DFT results

Task: estimate the HSE06 result for Al on Si's site with added H near the interface of nitrided SiO2 on the polar faces of 4H-SiC (3.1 Å into the 4H-SiC from interface 1, the Si face, (0001), of 4H-SiC against nitrided SiO2) (remark: one site in one model; not checked against measurements).
Answer: passivation reaction energy E$_r$ w.r.t. H$_2$ molecules, with the Fermi energy at the centre of the 4H-SiC band gap (negative values exothermic) 0.42 eV

Task: estimate the rev-vdW-DF2 result for the reaction CH3NH* → CH2NH* + H* on Co/Si-terminated CoSi2(110).
Answer: C-H bond length in the transition state (breaking bond) 1.62 Å, imaginary frequency of the transition state (magnitude, rigid slab) 835 cm⁻¹, net Bader charge of the adsorbate at the transition state -0.63 e and ZPE correction to the forward barrier -0.14 eV

Task: estimate the PBE0-D3(BJ)//ωB97X-D3(BJ) result for the gas-phase ion-pair formation e⁻ + ZnMe(iPr) → ZnMe⁻ + iPr⁺ + e⁻ (remark: not checked against measurements).
Answer: thermochemical reaction threshold ΔE(0 K) 9.12 eV

Task: estimate the r2SCAN result for a Zn atom (neighbours O at 1.94, 2.08 and 2.10 Å; H at 1.60 Å; nearest metal In at 2.88 Å; 1.6 Å from the defect) at interstitial H (charge -1; as H on metal; nearest metals Zn at 1.6 Å, In at 2.0 Å, Zn at 2.5 Å, Zn at 2.5 Å and Ga at 3.0 Å) in amorphous InGaZnO4 (remark: such values missed their lab check; a learned potential made the glass; usually not the lowest form at this charge; the sign means little, as η is near 1).
Answer: ⁶⁷Zn NQCC (C_Q) -35.2 MHz and EFG asymmetry parameter η 0.98

Q: What does PBE0-D3(BJ)//ωB97X-D3(BJ) give for the gas-phase dissociative electron attachment e⁻ + SbH2(NHMe) → SbH(NHMe) + H⁻ (remark: not checked against measurements)?
A: The thermochemical reaction threshold ΔE(0 K) is 2.01 eV.

Q: What does PBEsol give for the band of the O-H stretch of hydrogen-bonded OH bonded to Si (the lower in wavenumber of 2 such; one mode per cell) at the reacting site after the step O-H* + Hf(OMe)4 → O-Hf(OMe)3* + MeOH on (101)-oriented alpha-cristobalite SiO$_2$ with 4.9 Q3 Si-OH surface sites per nm² (cell area 1.6 nm²) (remark: the product may have lower forms)?
A: The mean bond distance of the stretching bonds is 1.008 Å.

Q: What does ωB97M-V/C-PCM//B3LYP-D4 with no outer waters and a literature proton hydration energy give for the aqueous equilibrium [ZrCl(OH)(H2O)6]²⁺ + Cl⁻ + H⁺ ⇌ [ZrCl2(H2O)6]²⁺ + H2O (remark: not checked against measurements, and ωB97M-V/SMD's mean absolute error on binding constants is 8.1 log units)?
A: The log10 equilibrium constant (25 °C) is -5.2.

Q: What does rev-vdW-DF2 give for adsorbed SiI$_2$CH$_2$CHCH$_2$ on Ni/Si-terminated NiSi(111)?
A: The nearest-neighbour C_ads–Si_surf distance is 1.92 Å, the nearest-neighbour Si_ads–Ni_surf distance is 2.19 Å, the nearest-neighbour I_ads–Si_surf distance is 2.77 Å, the longest C-C bond length in the adsorbate is 1.55 Å, the intra-adsorbate C–Si bond length is 1.90 Å and the longest silicon-iodine bond length in the adsorbate is 2.68 Å.

Q: What does LAK on r2SCAN+rVV10 geometries give for tantalum-doped 2H-MoSe$_2$ (P63/mmc) at a doping level of 6.7×10²⁰ atoms/cm³ (4.17% Mo-site substitution) (bulk layered structure, periodically repeated neutral impurities, r2SCAN+rVV10 lattice of the pure host, spin-orbit coupling not included) (remark: not checked against measurements)?
A: The shift of the valence band maximum on doping, referenced to the host atomic cores is 0.069 eV, the retained spectral weight at the valence band maximum (VBM) is 96 %, the projection of the VBM state onto Ta is 2.6 %, the host-core-aligned shift of the conduction band minimum (CBM) with doping is 0.036 eV, the spectral weight P$_{Km}$(k) of the conduction band edge state is 97 % and the atom-projected weight of Ta at the conduction band edge E$_C$ is 0.3 %.

Q: What does HSE06 give for the point defect $\mathrm{V_{Ge}}$ in rutile GeO$_2$ (space group P4$_2$/mnm) (charge -1, spin 1/2, about Cs symmetry, nucleus: O with 1 O at 1.33 Å, part of the defect and with the most spin) (remark: the state is in doubt)?
A: The oxygen-17 hyperfine interaction tensor eigenvalue closest to zero is 75.1 MHz, the ¹⁷O A-tensor eigenvalue of intermediate magnitude is 77.9 MHz, the oxygen-17 hyperfine interaction tensor eigenvalue farthest from zero is -322 MHz and the core correction A$_{1c}$ to the ¹⁷O Fermi-contact hyperfine coupling is 113 MHz.

Task: estimate the r2SCAN+rVV10 result for vacancy-compensated Zn-doped wurtzite AlN (Zn on 18.8% of cation sites, vacancies on 6.25% of N sites) (0 GPa, one Al$_{39}$Zn$_9$N$_{45}$ quasirandom supercell, spatially uniform +P to −P switching through P6_3/mmc) (remark: this method missed its lab check; real films switch at far lower fields).
Answer: forward-switching intrinsic E$_c$, from the steepest gradient of the energy–polarization path 28.3 MV/cm and backward intrinsic coercive field (maximum-slope estimate from the switching path) 26.2 MV/cm

Task: estimate the rev-vdW-DF2//r2SCAN+rVV10 result for the reaction HF(g) → F(surface) + 1/2 H2(g) on F-adsorbed Si(100) (θ = 8.5 F/nm², clean starting surface: p(2×2), buckled dimers) (1.18 nm² surface cell) (remark: r2SCAN+rVV10 missed its lab check on metals; a rebuilt layer, which a real surface needn't reach).
Answer: average reaction energy from zero to this coverage -1.76 eV

Task: estimate the HISS result for O vacancy with 2 added H atoms near the amorphous Al$_2$O$_3$/amorphous InGaZnO$_4$ interface (within non-crystalline Al$_2$O$_3$, 5.1 Å from interface no. 2) (remark: one site in one model; the passivant doesn't stay bonded at the defect; includes a wider rearrangement of the stack; an unsure charge correction; the same calculation in HSE06 missed its lab check).
Answer: Fermi level above the amorphous InGaZnO$_4$ VBM at which charge states +4 and +2 have equal formation energy 3.36 eV

Q: What does PBEsol + Kubo-Greenwood give for randomly placed interstitial H atoms in MoSi2 (space group I4/mmm) (12.2 per 100 lattice sites, atoms at rest, averaged over directions) (remark: not checked against measurements; may be somewhat high, as the method gives the perfect crystal a resistivity too; the host has few or slow carriers, so it may be off severalfold)?
A: The residual resistivity ρ$_0$ is 13.5 μΩ cm and the residual resistivity per unit defect concentration is 1.1 μΩ cm per % of sites.

Task: estimate the scalar-relativistic Hartree-Fock result for the chlorine–molybdenum neutral-atom pair in isolation (lowest unrestricted SCF solution located) (remark: unlike r2SCAN's).
Answer: number of unpaired electrons (n$_α$ − n$_β$) at r = 0.7 Å 3, number of unpaired electrons (n$_α$ − n$_β$) at r = 1 Å 3, number of unpaired electrons (n$_α$ − n$_β$) at r = 1.1 Å 3, number of unpaired electrons (n$_α$ − n$_β$) at r = 1.2 Å 5 and number of unpaired electrons (n$_α$ − n$_β$) at r = 1.3 Å 5

Task: estimate the rev-vdW-DF2//r2SCAN+rVV10 result for the reaction BuSH → SBu* + H* (by S-H scission; BuSH = butanethiol) on bare C54-TiSi2(001) (1.57 nm² cell) (remark: r2SCAN+rVV10 missed its lab check on barriers; the slab has a lower form).
Answer: activation barrier relative to the adsorbed state 0.29 eV and E$_{TS}$ relative to the separated reactants -1.09 eV